DFT results

- monoclinic Br₂HfI₄Li₂ in C2/m, monoclinic: PBEsol formation energy per atom -1.32 eV per atom
- Ti2RhZn in Fm-3m: PBEsol+DMFT calculated electronic band gap 0.00 eV
- monoclinic GaNa₃O₈P₂ in C2/m, monoclinic: r²SCAN (remark: without LO-TO splitting) ω_max(Γ) 1187 cm-1
- monoclinic lanthanum niobate in P2₁/c, monoclinic: r²SCAN crystal density 5.814 g cm⁻³, ⟨dNN⟩ 2.028 Å, unit cell dimension a 5.784 Å, unit cell dimension b 5.248 Å, lattice parameter c 5.752 Å, angle between the a and c axes of the conventional cell 104.6 ° [observed: LaNbO4 (monoclinic, C2/c): density = 5.906 g/cm³ (powder, X-ray density, XRD unit cell)]
- cubic Fe₂GeMn in Fm3̄m, cubic: HSE06 density of states N(E) averaged over approximately EF ± 0.2 eV 0.747 states/eV per atom, spin polarization near EF -72.70 %, maximum site-projected spin moment 3.801 μB
- rhombohedral MgP₂Rb₄ in R3̄m, rhombohedral, fixed Rb₄CdP₂ cell: r2SCAN+SOC calculated electronic band gap 0.74 eV
- Pd3Cu2AuIn6 in R-3: PBEsol formation energy per atom -0.24 eV per atom
- orthorhombic OS₈W₃ in Cmmm, orthorhombic: HSE06 calculated electronic band gap 0.00 eV